With MACE-MPA-0 (machine-learned potential), we obtain for S substituting for Te (site 2 of 4) in WMo3Se4Te4 (P3m1) (1 in 12) (remark: doubtful: it includes the strain energy of another functional's geometry) a substitution energy of -0.74 eV.